Relaxed structures from a DFT study of these cases:
- Zn in place of one Ta atom 0.6 Å below the N-terminated ε-TaN(10-11) surface
- Zn in place of one Ta atom 0.9 Å below the N-terminated ε-TaN(10-11) surface
- Zn in place of one Ta atom 3.3 Å below the N-terminated ε-TaN(10-11) surface
- Zn in place of one Ta atom 3.7 Å below the N-terminated ε-TaN(10-11) surface

They can include metastable forms, forms that only their symmetry keeps from distorting, and reference structures, such as a clean host or a free molecule. Many lattices were held, and may come from another functional. Learned potentials proposed many of the starting structures, and made any amorphous part.

A slab (45 N, 44 Ta and 1 Zn atoms), relaxed in rev-vdW-DF2 with the first 33 atoms held:
90
Lattice="9.488 0 0 -3.4012 8.8574 0 0 0 25.2" pbc="T T F"
N 0.359 2.33 5.5
N 5.551 5.282 5.5
N 1.255 8.235 5.5
Ta 6.535 0.306 6.053
Ta 2.239 3.258 6.053
Ta -2.057 6.211 6.053
Ta 0.359 0.523 6.462
N 7.238 2.316 6.462
Ta 5.551 3.475 6.462
N 2.942 5.268 6.462
Ta 1.254 6.428 6.462
N -1.355 8.221 6.462
Ta 3.671 0.74 6.87
Ta -0.625 3.692 6.87
Ta 4.566 6.645 6.87
N 3.864 2.828 7.423
N -0.433 5.78 7.423
N 4.759 8.732 7.423
N 5.551 0.68 7.949
N 1.254 3.633 7.949
N 6.446 6.585 7.949
Ta 7.431 1.608 8.502
Ta 3.134 4.561 8.502
Ta -1.162 7.513 8.502
N 2.942 0.666 8.91
Ta 1.254 1.825 8.91
N -1.355 3.619 8.91
Ta 6.446 4.778 8.91
N 3.837 6.571 8.91
Ta 2.15 7.73 8.91
Ta 4.566 2.043 9.318
Ta 0.27 4.995 9.318
Ta 5.462 7.948 9.318
N -0.431 1.182 9.874
N 4.765 4.13 9.881
N 0.467 7.083 9.875
N 6.445 1.983 10.409
N 2.151 4.93 10.402
N -2.147 7.884 10.402
Ta -0.264 8.82 10.947
Ta 8.324 2.918 10.957
Ta 4.036 5.865 10.953
Ta 6.448 0.175 11.353
N 3.84 1.971 11.367
Ta 2.153 3.126 11.357
N -0.461 4.926 11.368
Ta -2.147 6.078 11.359
N 4.733 7.879 11.36
Ta 0.272 0.399 11.766
Ta 5.467 3.353 11.797
Ta 1.17 6.298 11.769
N 0.465 2.493 12.32
N 5.664 5.437 12.338
N 1.364 8.388 12.315
N 2.158 0.33 12.837
N 3.045 6.235 12.84
N 7.346 3.29 12.868
Ta 4.035 1.259 13.416
Ta -0.267 4.218 13.432
Ta 4.932 7.175 13.411
N 9.043 0.311 13.802
Ta 7.362 1.473 13.809
N 4.736 3.272 13.833
Ta 3.043 4.425 13.798
N 0.434 6.215 13.793
Ta -1.247 7.385 13.801
Ta 1.17 1.685 14.212
Ta 2.06 7.595 14.221
Ta 6.361 4.675 14.284
N 6.529 6.763 14.724
N 5.661 0.826 14.756
N 1.361 3.777 14.756
N 3.039 1.566 15.289
N 3.962 7.5 15.318
N -1.227 4.508 15.36
Ta 4.916 2.62 15.914
Ta 0.742 5.578 15.856
Ta 5.906 8.536 15.892
Ta 8.17 2.657 16.208
N 5.496 4.585 16.234
Ta 3.858 5.632 16.206
Ta -0.425 8.585 16.233
N 0.452 1.659 16.255
N 1.362 7.555 16.292
Zn -1.945 6.137 16.547
Ta 6.369 0.119 16.558
Ta 2.078 3.054 16.556
N 6.509 2.024 17.115
N 2.224 4.941 17.141
N -2.08 8.02 17.156

A slab (45 N, 44 Ta and 1 Zn atoms), relaxed in rev-vdW-DF2 with the first 33 atoms held:
90
Lattice="9.488 0 0 -3.4012 8.8574 0 0 0 25.2" pbc="T T F"
N 0.359 2.33 5.5
N 5.551 5.282 5.5
N 1.255 8.235 5.5
Ta 6.535 0.306 6.053
Ta 2.239 3.258 6.053
Ta -2.057 6.211 6.053
Ta 0.359 0.523 6.462
N 7.238 2.316 6.462
Ta 5.551 3.475 6.462
N 2.942 5.268 6.462
Ta 1.254 6.428 6.462
N -1.355 8.221 6.462
Ta 3.671 0.74 6.87
Ta -0.625 3.692 6.87
Ta 4.566 6.645 6.87
N 3.864 2.828 7.423
N -0.433 5.78 7.423
N 4.759 8.732 7.423
N 5.551 0.68 7.949
N 1.254 3.633 7.949
N 6.446 6.585 7.949
Ta 7.431 1.608 8.502
Ta 3.134 4.561 8.502
Ta -1.162 7.513 8.502
N 2.942 0.666 8.91
Ta 1.254 1.825 8.91
N -1.355 3.619 8.91
Ta 6.446 4.778 8.91
N 3.837 6.571 8.91
Ta 2.15 7.73 8.91
Ta 4.566 2.043 9.318
Ta 0.27 4.995 9.318
Ta 5.462 7.948 9.318
N -0.43 1.18 9.875
N 4.764 4.131 9.879
N 0.468 7.083 9.882
N 6.445 1.981 10.406
N 2.15 4.932 10.406
N -2.145 7.887 10.401
Ta 8.33 2.916 10.952
Ta 4.032 5.869 10.951
Ta -0.265 8.824 10.952
Ta 6.443 0.173 11.351
N 3.837 1.97 11.374
Ta 2.155 3.126 11.359
N -0.452 4.92 11.372
Ta -2.135 6.084 11.366
N 4.732 7.881 11.364
Ta 0.275 0.401 11.768
Ta 5.463 3.348 11.779
Ta 1.167 6.296 11.783
N 0.476 2.486 12.329
N 5.658 5.439 12.318
N 1.361 8.389 12.315
N 7.351 3.287 12.847
N 3.055 6.238 12.848
N 2.156 0.331 12.864
Ta 4.03 1.253 13.434
Ta -0.255 4.209 13.429
Ta 4.945 7.173 13.411
N 9.033 0.322 13.778
Ta 7.351 1.477 13.805
N 4.737 3.271 13.812
Ta 3.044 4.433 13.816
N 0.441 6.218 13.832
Ta -1.261 7.361 13.757
Ta 1.159 1.687 14.244
Ta 6.365 4.652 14.218
Ta 2.074 7.588 14.225
N 5.652 0.821 14.742
N 1.35 3.786 14.775
N 6.553 6.751 14.757
N -1.246 4.524 15.305
N 3.969 7.506 15.302
N 3.082 1.618 15.378
Ta 4.925 2.693 15.872
Ta 0.608 5.639 15.932
Ta 5.802 8.596 15.946
Zn -0.313 8.455 16.009
Ta 8.12 2.678 16.219
Ta 3.795 5.632 16.234
N 0.406 1.677 16.309
N 5.596 4.675 16.283
N 1.486 7.546 16.378
Ta 6.365 0.124 16.523
Ta 2.074 3.078 16.546
Ta -2.304 6.075 16.566
N 6.432 2.023 17.136
N 2.164 4.965 17.16
N 6.393 7.559 17.477

A slab (45 N, 44 Ta and 1 Zn atoms), relaxed in rev-vdW-DF2 with the first 33 atoms held:
90
Lattice="9.488 0 0 -3.4012 8.8574 0 0 0 25.2" pbc="T T F"
N 0.359 2.33 5.5
N 5.551 5.282 5.5
N 1.255 8.235 5.5
Ta 6.535 0.306 6.053
Ta 2.239 3.258 6.053
Ta -2.057 6.211 6.053
Ta 0.359 0.523 6.462
N 7.238 2.316 6.462
Ta 5.551 3.475 6.462
N 2.942 5.268 6.462
Ta 1.254 6.428 6.462
N -1.355 8.221 6.462
Ta 3.671 0.74 6.87
Ta -0.625 3.692 6.87
Ta 4.566 6.645 6.87
N 3.864 2.828 7.423
N -0.433 5.78 7.423
N 4.759 8.732 7.423
N 5.551 0.68 7.949
N 1.254 3.633 7.949
N 6.446 6.585 7.949
Ta 7.431 1.608 8.502
Ta 3.134 4.561 8.502
Ta -1.162 7.513 8.502
N 2.942 0.666 8.91
Ta 1.254 1.825 8.91
N -1.355 3.619 8.91
Ta 6.446 4.778 8.91
N 3.837 6.571 8.91
Ta 2.15 7.73 8.91
Ta 4.566 2.043 9.318
Ta 0.27 4.995 9.318
Ta 5.462 7.948 9.318
N -0.429 1.179 9.875
N 4.761 4.13 9.877
N 0.467 7.081 9.867
N 6.444 1.977 10.405
N 2.149 4.928 10.403
N -2.144 7.88 10.419
Ta 8.329 2.915 10.95
Ta 4.03 5.868 10.952
Ta -0.268 8.821 10.951
Ta -2.156 6.062 11.327
Ta 6.439 0.17 11.361
N 3.84 1.971 11.361
Ta 2.154 3.123 11.358
N -0.461 4.933 11.375
N 4.726 7.878 11.359
Ta 0.275 0.398 11.771
Ta 5.463 3.35 11.774
Ta 1.171 6.298 11.775
N 0.465 2.489 12.314
N 5.666 5.447 12.324
N 1.349 8.387 12.325
N 7.344 3.277 12.839
N 3.054 6.244 12.847
N 2.154 0.325 12.853
Ta 4.03 1.267 13.409
Ta -0.26 4.218 13.416
Ta 4.933 7.171 13.415
N 9.049 0.313 13.811
Ta 7.362 1.472 13.797
N 4.732 3.266 13.811
Ta 3.054 4.433 13.8
N 0.432 6.218 13.808
Zn -1.177 7.451 13.907
Ta 1.17 1.698 14.207
Ta 6.352 4.635 14.22
Ta 2.066 7.61 14.22
N 5.667 0.85 14.758
N 1.363 3.786 14.752
N 6.567 6.73 14.755
N 3.035 1.579 15.292
N -1.253 4.581 15.287
N 3.942 7.512 15.292
Ta 4.951 2.639 15.887
Ta 0.677 5.613 15.861
Ta 5.849 8.583 15.893
Ta 8.181 2.729 16.214
Ta 3.89 5.66 16.221
N 0.434 1.693 16.282
N 5.623 4.616 16.286
N 1.322 7.61 16.264
Ta -0.372 8.679 16.343
Ta 6.396 0.144 16.547
Ta -2.25 6.049 16.507
Ta 2.086 3.073 16.551
N 6.543 2.044 17.108
N 2.227 4.986 17.088
N -2.069 7.946 17.087

A slab (45 N, 44 Ta and 1 Zn atoms), relaxed in rev-vdW-DF2 with the first 33 atoms held:
90
Lattice="9.488 0 0 -3.4012 8.8574 0 0 0 25.2" pbc="T T F"
N 0.359 2.33 5.5
N 5.551 5.282 5.5
N 1.255 8.235 5.5
Ta 6.535 0.306 6.053
Ta 2.239 3.258 6.053
Ta -2.057 6.211 6.053
Ta 0.359 0.523 6.462
N 7.238 2.316 6.462
Ta 5.551 3.475 6.462
N 2.942 5.268 6.462
Ta 1.254 6.428 6.462
N -1.355 8.221 6.462
Ta 3.671 0.74 6.87
Ta -0.625 3.692 6.87
Ta 4.566 6.645 6.87
N 3.864 2.828 7.423
N -0.433 5.78 7.423
N 4.759 8.732 7.423
N 5.551 0.68 7.949
N 1.254 3.633 7.949
N 6.446 6.585 7.949
Ta 7.431 1.608 8.502
Ta 3.134 4.561 8.502
Ta -1.162 7.513 8.502
N 2.942 0.666 8.91
Ta 1.254 1.825 8.91
N -1.355 3.619 8.91
Ta 6.446 4.778 8.91
N 3.837 6.571 8.91
Ta 2.15 7.73 8.91
Ta 4.566 2.043 9.318
Ta 0.27 4.995 9.318
Ta 5.462 7.948 9.318
N -0.432 1.18 9.872
N 4.763 4.131 9.875
N 0.466 7.083 9.875
N 6.445 1.978 10.409
N 2.15 4.922 10.398
N -2.15 7.882 10.402
Ta 8.328 2.914 10.95
Ta 4.032 5.861 10.951
Ta -0.26 8.827 10.977
N 3.842 1.974 11.32
Ta 6.438 0.172 11.365
Ta 2.163 3.119 11.361
N -0.464 4.921 11.364
Ta -2.15 6.075 11.352
N 4.723 7.873 11.359
Ta 0.263 0.394 11.778
Ta 5.445 3.33 11.789
Ta 1.172 6.295 11.774
N 0.473 2.484 12.326
N 5.656 5.439 12.32
N 1.363 8.357 12.306
N 2.112 0.321 12.827
N 7.342 3.283 12.841
N 3.049 6.238 12.85
Ta -0.26 4.215 13.414
Ta 4.922 7.175 13.412
Zn 3.984 1.287 13.453
N 9.038 0.32 13.822
Ta 7.361 1.476 13.808
N 4.76 3.287 13.821
Ta 3.071 4.425 13.8
N 0.437 6.226 13.81
Ta -1.251 7.391 13.806
Ta 1.185 1.678 14.231
Ta 6.362 4.653 14.215
Ta 2.055 7.631 14.204
N 5.684 0.83 14.774
N 1.369 3.781 14.752
N 6.546 6.745 14.75
N -1.244 4.55 15.304
N 3.934 7.501 15.296
N 3.037 1.621 15.428
Ta 4.962 2.656 15.864
Ta 0.65 5.613 15.882
Ta 5.845 8.549 15.893
Ta 8.168 2.698 16.224
Ta 3.88 5.654 16.224
Ta -0.441 8.597 16.218
N 0.417 1.687 16.289
N 5.631 4.636 16.281
N 1.325 7.61 16.256
Ta -2.219 6.047 16.547
Ta 6.381 0.128 16.553
Ta 2.051 3.105 16.557
N 6.507 2.028 17.117
N 2.219 5.015 17.113
N -2.084 7.93 17.137
